Compound	Symmetry	Method	Result	observed
lithium bismuth cadmium chloride LiBiCdCl$_{6}$	R3, No. 146	r2SCAN+rVV10	ρ 3.98 g/cm3; cohesive energy (E$_{coh}$) 2.97 eV atom⁻¹	-
lutetium copper indium oxide LuCu$_{2}$InO$_{4}$	Pnnm, No. 58	r2SCAN	ρ 7.07 g/cm3; ΔE vs. competing phases 46 meV atom⁻¹; cohesive energy (E$_{coh}$) 5.17 eV atom⁻¹	-
sodium thallium iodide Na$_{3}$TlI$_{4}$	I4/mmm, No. 139	r2SCAN+rVV10	ρ 4.54 g/cm3; ΔE vs. competing phases 32 meV atom⁻¹; cohesive energy (E$_{coh}$) 2.70 eV atom⁻¹	-
Li$_{2}$Er$_{8}$H$_{8}$S$_{9}$	P6$_{3}$/mmc, No. 194	r2SCAN	ρ 6.98 g/cm3; ΔE vs. competing phases 9 meV atom⁻¹	-
barium mercury beryllium sulfide BaHg$_{2}$BeS$_{4}$	I222, No. 23	r2SCAN+rVV10	ρ 6.03 g/cm3; cohesive energy (E$_{coh}$) 3.52 eV atom⁻¹	-
LaMg3P3	P63/mmc	r2SCAN	ρ 3.07 g/cm3; ΔE vs. competing phases 19 meV atom⁻¹; cohesive energy (E$_{coh}$) 3.84 eV atom⁻¹	-
rubidium lutetium beryllium fluoride RbLuBeF$_{6}$	P2$_{1}$/m, No. 11	r2SCAN	ρ 5.32 g/cm3; ΔE vs. competing phases -19 meV atom⁻¹; cohesive energy (E$_{coh}$) 5.43 eV atom⁻¹	-
YCuOSe	P4/nmm, No. 129	r2SCAN+rVV10	ρ 6.36 g/cm3; ΔE vs. competing phases 10 meV atom⁻¹; cohesive energy (E$_{coh}$) 5.71 eV atom⁻¹	-
MgPo	F$\bar{4}$3m, No. 216	r2SCAN+rVV10	ρ 5.33 g/cm3; ΔE vs. competing phases -367 meV atom⁻¹; cohesive energy (E$_{coh}$) 2.86 eV atom⁻¹	MgPo (NiAs type, P63/mmc): density 6.7 g/cm³ (calculated from lattice parameters)
yttrium copper silicide Y$_{3}$Cu$_{4}$Si$_{4}$	Immm, No. 71	r2SCAN	ρ 5.71 g/cm3; ΔE vs. competing phases 13 meV atom⁻¹; cohesive energy (E$_{coh}$) 4.91 eV atom⁻¹; DOS at E$_{F}$ 0.20 per eV per atom	-
Na5GdMo4O16	I41/a	r2SCAN	ρ 4.08 g/cm3; ΔE vs. competing phases -1 meV atom⁻¹; cohesive energy (E$_{coh}$) 5.39 eV atom⁻¹	-
intermetallic NbRh$_{4}$	I4/m, No. 87	PBE	ρ 11.39 g/cm3; ΔE vs. competing phases 96 meV atom⁻¹; cohesive energy (E$_{coh}$) 6.31 eV atom⁻¹; DOS at E$_{F}$ 1.03 per eV per atom	-
PbBiO2I	I4mm	rev-vdW-DF2	ρ 8.48 g/cm3; ΔE vs. competing phases 13 meV atom⁻¹	-
lanthanum nickel antimonide LaNiSb	P6$_{3}$/mmc, No. 194	r2SCAN	ρ 7.42 g/cm3; ΔE vs. competing phases 55 meV atom⁻¹; cohesive energy (E$_{coh}$) 4.68 eV atom⁻¹; DOS at E$_{F}$ 0.34 per eV per atom	-
chromium nickel phosphide CrNiP	Pnma, No. 62	r2SCAN	ρ 6.62 g/cm3; ΔE vs. competing phases -121 meV atom⁻¹; cohesive energy (E$_{coh}$) 4.45 eV atom⁻¹; DOS at E$_{F}$ 0.15 per eV per atom	-
lanthanum platinum germanide LaPtGe	Pmmn, No. 59	r2SCAN	ρ 10.32 g/cm3; ΔE vs. competing phases 23 meV atom⁻¹; cohesive energy (E$_{coh}$) 5.68 eV atom⁻¹; DOS at E$_{F}$ 0.42 per eV per atom	-
Ge2SeS	Pmc21	r2SCAN+D4	ρ 4.70 g/cm3; ΔE vs. competing phases 23 meV atom⁻¹	-
dysprosium scandium vanadium oxide Dy$_{3}$ScV$_{4}$O$_{16}$	P$\bar{4}$m2, No. 115	PBEsol	ρ 5.39 g/cm3	-
lanthanum antimonide LaSb$_{2}$	I4/mmm, No. 139	r2SCAN+rVV10	ρ 6.25 g/cm3; ΔE vs. competing phases 199 meV atom⁻¹; cohesive energy (E$_{coh}$) 4.12 eV atom⁻¹; DOS at E$_{F}$ 0.45 per eV per atom	-
intermetallic CePa$_{4}$	P4/nmm, No. 129	r2SCAN	ρ 14.39 g/cm3; cohesive energy (E$_{coh}$) 5.86 eV atom⁻¹; DOS at E$_{F}$ 2.087 per eV per atom	-
BaGaSiH	P3m1, No. 156	r2SCAN+rVV10	ρ 4.79 g/cm3; ΔE vs. competing phases -16 meV atom⁻¹; cohesive energy (E$_{coh}$) 3.65 eV atom⁻¹	-
barium palladium phosphide BaPd$_{2}$P$_{2}$	P4/mmm, No. 123	r2SCAN	ρ 6.53 g/cm3; ΔE vs. competing phases -6 meV atom⁻¹; cohesive energy (E$_{coh}$) 4.31 eV atom⁻¹; DOS at E$_{F}$ 0.20 per eV per atom	-
K$_{3}$ThSbO$_{6}$	R$\bar{3}$c, No. 167	r2SCAN	ρ 4.87 g/cm3; ΔE vs. competing phases 166 meV atom⁻¹; cohesive energy (E$_{coh}$) 4.80 eV atom⁻¹	-
magnesium nickel silicide MgNiSi	P4/nmm, No. 129	r2SCAN	ρ 4.14 g/cm3; ΔE vs. competing phases 45 meV atom⁻¹; cohesive energy (E$_{coh}$) 4.06 eV atom⁻¹; DOS at E$_{F}$ 0.49 per eV per atom	-